First-principles data

- ordered Sn0.4Ge0.6 [Cm], neutral vacancy on the Ge sublattice (V_Ge) (next to 3 Ge and 1 Sn), 30-site supercell, μ_Sn at the Sn-rich limit: AM05 (remark: doubtful: it includes the strain energy of another functional's geometry) defect formation energy 0.98 eV
- Au3CuMg [C2/c], Li on the Mg site (Li_Mg), 1 of 6 replaced: HSE06 hybrid DFT density of states within about 0.4 eV of the Fermi level 0.249 states/eV per atom